Relaxed structures from a DFT study of interstitial O near the interface of amorphous HfO2 on amorphous In3GaZn2O8

They can include metastable forms and reference structures, such as a clean host or a free molecule. Learned potentials proposed many of the starting structures, and made any amorphous part.

A periodic cell (Ga10Hf40In30O161Zn20, charge -2), relaxed in r2SCAN:
261
Lattice="11 0 0 0 11 0 0 0 26.6804" pbc="T T T"
O 4.34 5.738 0.331
In 1.714 9.246 0.253
O 5.042 0.018 0.51
Ga 0.838 4.082 0.739
O 3.461 8.26 0.728
In 9.62 1.836 0.947
O 10.509 5.398 0.925
Zn 5.068 1.881 1.078
O 0.385 7.796 1.131
O 7.004 5.296 1.433
Zn 6.896 7.385 1.415
O 7.402 9.662 1.476
O 8.841 7.343 1.593
In 9.602 9.389 1.793
O 0.585 2.61 1.913
In 4.865 9.507 1.946
O 0.694 10.221 1.895
In 1.888 0.955 1.964
O 1.938 5.053 1.981
In 3.655 6.507 2.111
Zn 7.216 0.427 2.274
O 3.571 2.164 2.422
In 8.88 5.269 2.354
Ga 0.722 6.455 2.402
O 9.229 0.408 2.48
O 6.432 2.283 2.504
Zn 5.921 4.122 2.464
O 9.145 3.202 2.764
O 5.381 7.61 2.762
O 3.124 10.412 2.923
Zn 3.025 3.802 3.303
O 2.105 7.346 3.284
O 4.599 5.023 3.472
O 5.778 10.717 3.531
O 10.502 5.932 3.673
In 1.523 9.256 3.692
Zn 4.227 0.849 3.843
O 10.251 9.09 3.887
Zn 7.75 2.449 3.978
In 10.998 3.378 3.997
O 7.881 5.624 4.247
O 0.682 1.274 4.272
In 9.938 0.124 4.529
In 5.768 6.587 4.681
In 9.239 7.377 4.696
O 1.856 3.967 4.792
O 8 0.704 4.944
O 7.284 8.111 4.859
In 6.633 9.958 5.317
O 3.488 1.342 5.496
O 9.783 3.647 5.642
O 7.045 3.108 5.685
O 3.827 6.922 5.657
O 1.838 9.317 5.742
Ga 8.081 4.661 5.873
In 1.528 1.135 6.245
In 2.611 5.269 6.249
O 4.737 9.722 6.306
O 6.326 5.54 6.394
O 10.646 0.027 6.532
Ga 3.347 8.484 6.508
O 9.918 7.929 6.569
Ga 4.254 0.416 6.923
Zn 5.504 3.604 6.899
In 7.629 1.435 6.976
Zn 0.335 9.167 7.006
O 7.458 10.357 7.197
O 5.567 1.579 7.41
O 8.837 5.324 7.442
O 3.84 4.262 7.527
O 0.997 5.545 7.471
In 10.573 3.973 7.686
O 2.715 0.283 7.89
O 0.853 2.255 7.919
Ga 9.169 7.053 7.971
O 9.092 2.304 8.094
Zn 6.406 6.064 8.231
O 2.822 8.113 8.229
In 10.304 0.548 8.601
O 6.365 4.065 8.797
O 7.567 7.568 8.758
O 0.489 9.741 8.881
Zn 1.465 6.749 8.979
In 7.018 9.659 9.085
O 10.402 6.996 9.336
Zn 5.437 1.317 9.439
Zn 2.135 1.953 9.358
In 2.623 9.787 9.541
O 4.968 10.397 9.546
In 4.365 4.474 9.602
O 7.307 1.192 9.715
O 9.049 10 9.736
In 8.025 3.337 9.796
O 10.035 4.22 9.795
O 4.003 2.448 9.865
O 5.349 6.43 9.88
O 2.697 5.696 10.17
Ga 10.504 8.775 10.33
O 10.428 1.14 10.57
O 2.316 0.471 10.732
O 1.355 7.986 10.702
Ga 9.792 5.881 10.848
O 1.667 2.988 11.123
In 7.095 7.121 11.139
In 3.834 7.211 11.139
O 6.626 9.132 11.134
O 7.995 5.248 11.166
In 8.512 0.496 11.288
O 9.222 7.65 11.457
O 3.554 9.185 11.549
In 10.617 2.972 11.584
Ga 5.143 10.165 11.553
O 8.495 2.667 11.811
Zn 0.817 0.359 11.919
In 3.556 1.968 11.924
O 4.088 4.137 12.007
In 2.027 4.867 11.995
O 10.873 9.663 12.072
O 5.438 0.929 12.204
O 10.826 5.063 12.201
O 5.467 6.792 12.577
In 1.366 8.27 12.812
Zn 8.005 4.206 12.925
O 2.768 6.65 13.101
O 8.052 10.671 13.079
O 10.88 1.512 13.233
Ga 4.933 5.15 13.274
In 9.373 8.769 13.413
O 2.612 1.015 13.556
O 5.188 9.889 13.649
O 1.545 4.041 13.841
O 6.314 4.069 13.777
O 10.859 7.191 13.783
O 7.721 7.755 14.047
Zn 5.879 8.105 14.016
Hf 6.397 0.447 14.188
Hf 10.982 5.319 14.448
Zn 3.394 10.371 14.359
O 8.929 4.89 14.463
Zn 9.873 0.49 14.638
Hf 1.273 2.203 14.687
O 2.18 8.8 14.736
O 4.323 5.348 15.036
O 10.489 9.668 14.972
O 5.207 1.931 15.103
O 8.112 0.692 15.351
O 10.673 3.31 15.372
Hf 3.116 7.007 15.418
Zn 8.262 6.654 15.474
O 4.874 8.021 15.687
Hf 5.792 3.901 15.769
O 0.487 0.792 15.933
O 1.494 5.856 15.882
O 5.909 10.749 16.148
O 2.61 2.553 16.195
O 2.996 10.777 16.25
O 7.447 2.866 16.441
O 6.955 5.432 16.438
O 9.99 5.985 16.358
Hf 0.977 9.939 16.406
Hf 9.157 4.015 16.5
Hf 4.287 1.197 16.813
O 7.628 7.928 17.043
Hf 5.83 8.951 17.211
Hf 7.78 0.948 17.283
O 4.722 3.446 17.401
O 2.602 7.624 17.387
O 10.831 8.288 17.446
O 9.466 10.649 17.626
O 0.102 4.128 17.718
Hf 0.651 6.424 17.68
Hf 1.973 3.316 17.914
O 9.295 2.082 18.158
O 5.924 1.266 18.292
O 8.58 4.652 18.338
Hf 9.037 8.772 18.311
Hf 7.017 6.036 18.387
O 5.314 7.391 18.445
O 4.473 9.895 18.523
O 7.226 10.028 18.533
O 1.225 10.624 18.467
O 3.34 1.873 18.637
O 2.198 5.115 18.8
Hf 10.487 0.525 19.185
O 0.899 2.103 19.156
Hf 3.528 8.122 19.259
Hf 5.218 2.992 19.414
Hf 10.032 3.656 19.467
O 5.976 4.828 19.462
O 8.319 7.184 19.505
O 10.661 5.866 19.564
O 1.437 7.684 19.752
Hf 2.477 0.626 20.019
O 9.97 9.465 20.009
Hf 5.928 10.733 20.036
O 6.822 2.4 20.473
O 4.5 1.05 20.7
O 9.809 1.902 20.689
Hf 1.506 5.756 20.656
O 3.608 6.625 20.662
O 2.722 9.664 20.698
O 8.744 4.478 20.832
O 0.633 0.151 20.998
O 5.159 9.109 20.969
O 4.262 3.68 21.135
O 0.482 3.96 21.067
Hf 9.279 6.351 21.149
Hf 0.686 9.057 21.168
O 7.371 10.73 21.389
O 2.287 1.882 21.687
O 0.076 6.973 21.928
Hf 0.314 2.104 22.043
Hf 7.428 3.458 21.967
O 7.996 7.627 22.092
Hf 4.392 5.492 22.172
O 6.401 5.201 22.399
O 2.26 5.635 22.549
Hf 3.91 9.125 22.543
Hf 4.112 2.137 22.619
Hf 8.189 9.541 22.647
O 1.947 8.561 22.811
O 10.199 9.403 22.803
O 4.173 0.022 23.106
O 8.855 5.426 23.138
O 6.154 2.342 23.252
O 8.845 2.623 23.267
O 4.792 7.36 23.283
O 4.027 4.056 23.611
O 0.6 0.653 23.725
O 0.407 3.218 23.798
Hf 7.242 6.604 23.805
Hf 1.335 6.875 23.815
O 7.257 8.668 24.269
O 8.597 10.932 24.259
O 3.189 1.832 24.543
Hf 9.719 4.192 24.515
Hf 7.498 1.716 24.676
Hf 10.489 10.247 24.683
O 6.116 0.189 24.924
O 10.918 5.901 24.916
O 3.722 9.197 24.865
O 5.744 5.788 25.007
O 2.787 6.306 25.064
Hf 4.109 0.116 25.241
O 0.567 8.501 25.241
Hf 1.16 1.894 25.256
O 8.051 3.512 25.501
O 8.361 6.311 25.535
Hf 3.866 4.317 25.577
Hf 4.469 7.381 25.58
Hf 7.271 9.895 26.072
O 10.825 0.577 26.196
O 10.601 3.137 26.201
O 9.278 9.156 26.226
O 5.298 3.139 26.334
O 2.172 3.508 26.273
Zn 6.768 4.701 26.302
Hf 10.016 7.108 26.353
O 2.37 0.31 26.502
O 7.912 0.969 26.646
O 6.022 8.298 26.565

A periodic cell (Ga10Hf40In30O161Zn20), relaxed in r2SCAN:
261
Lattice="11 0 0 0 11 0 0 0 26.6804" pbc="T T T"
O 4.342 5.742 0.34
In 1.718 9.249 0.268
O 5.067 0.01 0.514
Ga 0.837 4.085 0.742
O 3.467 8.26 0.733
O 10.506 5.395 0.919
In 9.627 1.835 0.953
Zn 5.07 1.876 1.08
O 0.392 7.792 1.139
O 7.003 5.294 1.429
Zn 6.899 7.38 1.42
O 7.409 9.66 1.486
O 8.845 7.341 1.598
In 9.606 9.388 1.798
O 0.582 2.613 1.913
O 0.694 10.22 1.903
In 1.883 0.956 1.974
O 1.937 5.053 1.985
In 4.867 9.505 1.956
In 3.651 6.508 2.119
Zn 7.217 0.424 2.28
In 8.88 5.262 2.345
O 3.569 2.163 2.413
Ga 0.724 6.454 2.411
O 9.23 0.407 2.479
O 6.422 2.276 2.511
Zn 5.917 4.119 2.457
O 9.141 3.197 2.761
O 5.384 7.608 2.764
O 3.127 10.411 2.925
Zn 3.022 3.799 3.294
O 2.106 7.34 3.302
O 4.595 5.02 3.473
O 5.78 10.712 3.54
O 10.503 5.915 3.674
In 1.531 9.254 3.696
Zn 4.239 0.861 3.823
O 10.257 9.086 3.892
Zn 7.748 2.44 3.968
In 10.991 3.384 3.983
O 7.883 5.622 4.24
O 0.682 1.276 4.26
In 9.941 0.124 4.514
In 5.766 6.582 4.664
In 9.237 7.374 4.676
O 1.852 3.942 4.791
O 8.003 0.695 4.941
O 7.282 8.097 4.884
In 6.637 9.949 5.314
O 3.488 1.345 5.477
O 9.777 3.642 5.637
O 7.042 3.099 5.677
O 3.83 6.915 5.67
O 1.846 9.321 5.751
Ga 8.076 4.652 5.855
In 1.532 1.15 6.22
In 2.603 5.267 6.217
O 4.744 9.71 6.328
O 6.308 5.514 6.365
O 10.653 0.031 6.519
Ga 3.348 8.476 6.51
O 9.908 7.926 6.561
Ga 4.253 0.414 6.887
Zn 5.485 3.593 6.864
In 7.633 1.436 6.956
Zn 0.323 9.168 6.978
O 7.464 10.359 7.197
O 5.565 1.573 7.392
O 8.814 5.306 7.447
O 3.817 4.24 7.503
O 0.994 5.535 7.456
In 10.57 3.97 7.654
O 2.73 0.304 7.892
O 0.843 2.247 7.915
Ga 9.156 7.039 7.946
O 9.083 2.312 8.097
Zn 6.365 6.06 8.175
O 2.822 8.106 8.243
In 10.32 0.566 8.565
O 7.544 7.548 8.748
O 6.332 4.079 8.792
Zn 1.458 6.743 8.946
O 0.498 9.75 8.867
In 7.012 9.649 9.066
Zn 2.145 1.936 9.326
O 10.402 6.998 9.309
Zn 5.411 1.31 9.392
In 2.646 9.797 9.514
In 4.325 4.47 9.56
O 4.986 10.383 9.569
O 7.278 1.221 9.697
O 9.046 9.996 9.717
In 8.001 3.352 9.767
O 10.037 4.225 9.787
O 5.289 6.446 9.829
O 3.99 2.442 9.86
O 2.664 5.697 10.173
Ga 10.514 8.778 10.265
O 10.428 1.133 10.55
O 2.32 0.46 10.73
O 1.31 8.004 10.726
Ga 9.784 5.867 10.808
In 7.025 7.074 10.998
O 1.655 2.977 11.134
In 3.796 7.205 11.133
In 8.488 0.51 11.215
O 7.98 5.23 11.154
O 6.668 9.124 11.166
O 9.163 7.62 11.367
In 10.61 2.991 11.528
O 3.563 9.176 11.548
Ga 5.159 10.15 11.553
O 8.509 2.662 11.801
Zn 0.799 0.342 11.863
In 3.565 1.954 11.905
O 4.08 4.127 11.992
In 2.024 4.851 11.996
O 10.802 9.666 12.112
O 5.452 0.918 12.224
O 10.826 5.127 12.211
O 5.471 6.765 12.556
In 1.315 8.274 12.814
Zn 7.997 4.19 12.916
O 2.708 6.639 13.112
O 8.147 10.698 13.067
O 10.886 1.509 13.198
Ga 4.972 5.103 13.245
In 9.202 8.702 13.167
O 2.613 1.039 13.55
O 5.192 9.893 13.667
O 6.318 4.004 13.795
O 1.513 4.04 13.854
O 10.742 7.332 13.887
Zn 5.84 8.083 13.99
Hf 6.33 0.481 14.223
O 7.699 7.886 14.204
Zn 9.609 0.576 14.258
Zn 3.361 10.393 14.325
O 8.926 4.893 14.447
Hf 10.942 5.37 14.446
Hf 1.245 2.224 14.634
O 2.23 8.78 14.666
O 4.309 5.319 14.985
O 5.146 1.916 15.133
O 10.894 10.233 15.176
O 8.082 0.704 15.336
Hf 3.116 6.993 15.333
O 10.631 3.224 15.368
Zn 8.259 6.66 15.513
O 4.867 7.982 15.68
O 0.552 0.44 15.786
Hf 5.753 3.908 15.792
O 1.491 5.886 15.856
O 5.925 10.767 16.176
O 2.437 2.363 16.255
O 9.99 5.955 16.337
O 3.12 10.675 16.279
O 6.92 5.439 16.428
O 7.406 2.867 16.453
Hf 9.142 3.976 16.508
Hf 1.328 9.667 16.688
Hf 4.304 1.162 16.881
O 7.613 7.919 17.082
Hf 5.805 8.942 17.204
Hf 7.779 0.952 17.294
O 2.472 7.871 17.281
O 4.579 3.442 17.368
O 10.787 8.278 17.436
O 0.149 4.146 17.699
Hf 0.626 6.398 17.678
O 9.43 10.693 17.675
Hf 2.041 3.337 17.937
O 9.316 2.138 18.102
O 5.941 1.293 18.314
O 8.6 4.698 18.311
Hf 7.032 6.065 18.379
O 5.275 7.411 18.442
Hf 9.013 8.805 18.354
O 4.476 9.942 18.518
O 7.201 10.025 18.538
O 1.292 10.609 18.497
O 3.366 1.868 18.686
O 2.204 5.211 18.749
O 0.929 2.108 19.125
Hf 10.501 0.563 19.192
Hf 5.226 3.011 19.445
O 5.946 4.838 19.373
Hf 3.585 8.181 19.387
Hf 10.056 3.691 19.454
O 8.316 7.207 19.53
O 10.673 5.899 19.553
O 1.486 7.735 19.77
O 9.999 9.495 20.006
Hf 5.904 10.72 20.042
Hf 2.496 0.674 20.101
O 6.833 2.455 20.49
O 4.517 1.058 20.739
O 9.814 1.93 20.651
Hf 1.525 5.793 20.658
O 3.622 6.617 20.685
O 8.748 4.499 20.798
O 2.715 9.719 20.761
O 5.079 9.057 20.908
O 0.622 0.19 21.005
O 0.502 3.975 21.036
O 4.271 3.696 21.145
Hf 9.287 6.363 21.166
Hf 0.69 9.085 21.202
O 7.32 10.684 21.409
O 2.285 1.917 21.732
O 0.094 6.988 21.916
Hf 7.468 3.488 21.997
Hf 0.294 2.131 22.07
O 8.014 7.631 22.113
Hf 4.395 5.501 22.22
O 6.407 5.214 22.39
O 2.256 5.641 22.552
Hf 3.903 9.134 22.597
Hf 4.139 2.153 22.654
Hf 8.197 9.542 22.677
O 1.958 8.57 22.837
O 10.213 9.409 22.808
O 4.191 0.032 23.12
O 8.851 5.4 23.123
O 6.182 2.359 23.256
O 8.901 2.612 23.256
O 4.809 7.373 23.288
O 4.034 4.058 23.63
O 0.597 0.671 23.727
O 0.436 3.244 23.804
Hf 7.247 6.605 23.82
Hf 1.342 6.874 23.837
O 7.262 8.669 24.281
O 8.615 10.932 24.264
Hf 9.736 4.198 24.529
O 3.209 1.837 24.561
Hf 7.522 1.709 24.678
Hf 10.504 10.251 24.7
O 6.131 0.198 24.927
O 10.921 5.908 24.918
O 3.739 9.2 24.868
O 5.747 5.788 25.009
O 2.798 6.307 25.064
Hf 4.124 0.121 25.263
Hf 1.174 1.897 25.265
O 0.576 8.502 25.25
O 8.052 3.517 25.478
O 8.375 6.304 25.527
Hf 3.869 4.317 25.601
Hf 4.479 7.382 25.602
Hf 7.274 9.901 26.089
O 10.844 0.574 26.206
O 10.603 3.13 26.197
O 9.283 9.159 26.231
O 5.303 3.145 26.349
O 2.173 3.51 26.284
Zn 6.772 4.69 26.303
Hf 10.02 7.113 26.363
O 2.382 0.31 26.511
O 7.925 0.974 26.646
O 6.032 8.296 26.572

A periodic cell (Ga10Hf40In30O161Zn20), relaxed in r2SCAN:
261
Lattice="11 0 0 0 11 0 0 0 26.6804" pbc="T T T"
O 4.343 5.737 0.334
In 1.722 9.25 0.273
O 5.068 0.007 0.514
Ga 0.835 4.086 0.747
O 3.47 8.256 0.729
O 10.504 5.394 0.914
In 9.619 1.837 0.957
Zn 5.067 1.875 1.083
O 0.396 7.787 1.138
O 7 5.293 1.428
Zn 6.899 7.381 1.422
O 7.409 9.654 1.484
O 8.846 7.337 1.585
In 9.606 9.385 1.797
O 0.58 2.616 1.916
O 0.695 10.215 1.905
In 1.874 0.956 1.991
O 1.938 5.052 1.985
In 4.865 9.502 1.957
In 3.655 6.502 2.116
Zn 7.217 0.418 2.28
In 8.88 5.259 2.34
O 3.567 2.159 2.412
Ga 0.729 6.454 2.413
O 9.23 0.403 2.477
O 6.422 2.272 2.51
Zn 5.924 4.116 2.465
O 9.138 3.194 2.758
O 5.384 7.604 2.76
O 3.128 10.408 2.925
Zn 3.026 3.794 3.295
O 2.112 7.338 3.3
O 4.596 5.016 3.471
O 5.783 10.707 3.537
O 10.504 5.912 3.669
In 1.533 9.249 3.699
Zn 4.244 0.857 3.822
O 10.259 9.082 3.887
Zn 7.749 2.435 3.968
In 10.994 3.384 3.98
O 0.694 1.27 4.247
O 7.884 5.615 4.234
In 9.945 0.123 4.509
In 5.771 6.578 4.662
In 9.238 7.369 4.672
O 1.856 3.937 4.79
O 8.005 0.69 4.937
O 7.284 8.093 4.868
In 6.641 9.943 5.314
O 3.499 1.352 5.474
O 9.786 3.644 5.633
O 7.047 3.095 5.675
O 3.84 6.913 5.662
O 1.854 9.307 5.75
Ga 8.083 4.648 5.854
In 1.541 1.163 6.215
In 2.614 5.265 6.21
O 4.746 9.713 6.316
O 6.316 5.51 6.362
O 10.663 0.04 6.506
O 9.907 7.936 6.548
Ga 3.36 8.471 6.509
Ga 4.256 0.415 6.885
Zn 5.495 3.587 6.866
In 7.632 1.426 6.954
Zn 0.326 9.172 6.967
O 7.47 10.349 7.194
O 5.569 1.567 7.401
O 8.826 5.316 7.437
O 3.825 4.236 7.497
O 1.013 5.537 7.454
In 10.582 3.977 7.654
O 2.733 0.303 7.883
O 0.857 2.258 7.905
Ga 9.157 7.051 7.935
O 9.083 2.32 8.075
Zn 6.371 6.061 8.17
O 2.854 8.093 8.245
In 10.321 0.574 8.551
O 7.547 7.554 8.739
O 6.342 4.075 8.792
O 0.505 9.76 8.844
Zn 1.484 6.726 8.952
In 7.038 9.677 9.084
Zn 2.143 1.934 9.334
O 10.427 7.017 9.28
Zn 5.426 1.299 9.406
In 2.648 9.791 9.505
In 4.323 4.461 9.552
O 4.975 10.368 9.583
O 7.295 1.174 9.69
In 8.023 3.345 9.743
O 9.068 10.017 9.721
O 10.049 4.232 9.777
O 5.287 6.43 9.819
O 4.002 2.436 9.862
O 2.663 5.659 10.212
Ga 10.525 8.793 10.244
O 10.444 1.188 10.508
O 2.329 0.447 10.723
O 1.367 8.034 10.677
Ga 9.808 5.895 10.766
In 7.03 7.063 10.985
In 3.783 7.198 11.105
In 8.542 0.545 11.245
O 1.672 2.959 11.153
O 8.013 5.247 11.152
O 6.669 9.097 11.157
O 9.174 7.651 11.327
In 10.621 3.022 11.569
O 3.571 9.158 11.614
Ga 5.175 10.128 11.555
Zn 0.781 0.378 11.832
O 8.504 2.675 11.751
In 3.585 1.924 11.902
O 4.085 4.086 12.049
In 2.047 4.79 12.073
O 10.879 5.205 12.149
O 10.826 9.683 12.071
O 5.457 0.888 12.224
O 5.439 6.771 12.535
In 1.38 8.34 12.759
Zn 8.054 4.196 12.885
O 8.101 10.69 13.046
O 10.846 1.509 13.138
In 9.168 8.778 13.107
Ga 4.999 5.11 13.24
O 2.637 6.59 13.15
O 2.651 1.008 13.543
O 5.266 9.853 13.682
O 6.402 4.088 13.784
O 10.752 7.436 13.783
O 1.266 3.928 13.912
Zn 5.903 8.037 13.994
O 7.761 7.732 14.124
Hf 6.401 0.429 14.21
Hf 10.979 5.544 14.347
Zn 3.425 10.367 14.265
O 9.206 4.559 14.388
O 2.289 8.78 14.632
Zn 9.819 0.749 14.677
Hf 1.227 2.034 14.667
O 4.327 5.308 14.976
O 5.221 1.933 15.091
Hf 3.13 6.989 15.328
O 0.558 0.04 15.382
O 8.118 0.493 15.388
O 10.478 2.474 15.647
Zn 8.324 6.768 15.63
O 4.894 7.971 15.667
Hf 5.817 3.918 15.756
O 1.524 5.847 15.803
O 2.485 2.378 16.224
O 9.996 5.91 16.242
O 3.201 10.713 16.224
O 5.927 10.786 16.205
O 10.95 8.292 16.31
O 7.472 2.821 16.388
Hf 9.254 3.856 16.424
O 6.944 5.474 16.373
Hf 1.441 9.793 16.636
Hf 4.361 1.23 16.84
O 7.611 7.964 17.107
Hf 5.755 8.943 17.201
Hf 7.772 0.934 17.31
O 4.656 3.429 17.338
O 2.496 7.833 17.303
O 0.14 4.134 17.598
Hf 0.642 6.37 17.595
O 9.418 10.659 17.713
O 10.69 8.24 17.765
Hf 2.027 3.328 17.899
O 9.259 2.096 18.21
O 8.617 4.666 18.218
O 5.933 1.298 18.322
Hf 7.053 6.013 18.349
O 5.279 7.404 18.441
Hf 8.822 8.871 18.549
O 4.449 9.925 18.535
O 1.281 10.687 18.47
O 7.138 10.046 18.581
O 3.358 1.9 18.677
O 2.165 5.206 18.701
O 0.892 2.156 19.115
Hf 10.482 0.58 19.215
Hf 5.22 3.009 19.446
Hf 10.046 3.695 19.433
O 5.956 4.824 19.358
Hf 3.572 8.163 19.379
O 10.667 5.884 19.52
O 8.265 7.165 19.569
O 1.487 7.752 19.813
Hf 2.48 0.693 20.092
O 9.95 9.506 20.1
Hf 5.852 10.727 20.084
O 6.803 2.435 20.517
Hf 1.511 5.797 20.64
O 3.619 6.576 20.647
O 4.486 1.072 20.742
O 9.812 1.948 20.687
O 8.706 4.489 20.743
O 2.709 9.741 20.765
O 5.067 9.049 20.928
O 0.619 0.202 21.001
O 0.471 3.999 21.049
O 4.264 3.703 21.142
Hf 9.294 6.329 21.174
Hf 0.697 9.092 21.233
O 7.31 10.656 21.404
O 2.274 1.937 21.728
O 0.092 6.98 21.915
Hf 7.472 3.484 22.002
Hf 0.289 2.151 22.086
O 8.048 7.62 22.124
Hf 4.388 5.506 22.211
O 6.404 5.212 22.388
O 2.254 5.649 22.537
Hf 3.894 9.146 22.611
Hf 4.127 2.168 22.659
Hf 8.21 9.536 22.684
O 10.225 9.4 22.838
O 1.954 8.576 22.851
O 4.187 0.046 23.123
O 8.849 5.364 23.095
O 6.174 2.365 23.264
O 8.893 2.609 23.274
O 4.791 7.373 23.283
O 4.025 4.067 23.626
O 0.592 0.677 23.736
O 0.43 3.255 23.82
Hf 7.253 6.595 23.815
Hf 1.341 6.866 23.834
O 7.261 8.66 24.275
O 8.612 10.928 24.268
Hf 9.724 4.202 24.548
O 3.204 1.849 24.566
Hf 7.515 1.709 24.685
Hf 10.503 10.252 24.717
O 6.128 0.193 24.925
O 10.924 5.906 24.914
O 3.744 9.207 24.869
O 5.751 5.793 25.005
O 2.797 6.303 25.061
Hf 4.122 0.13 25.267
Hf 1.168 1.898 25.275
O 0.578 8.501 25.259
O 8.043 3.512 25.495
O 8.396 6.279 25.502
Hf 3.859 4.313 25.599
Hf 4.479 7.381 25.597
Hf 7.27 9.897 26.088
O 10.842 0.576 26.221
O 10.596 3.127 26.204
O 9.28 9.154 26.229
O 5.294 3.137 26.344
O 2.167 3.513 26.287
Zn 6.753 4.683 26.307
Hf 10.026 7.114 26.363
O 2.381 0.312 26.513
O 7.919 0.968 26.65
O 6.034 8.29 26.567
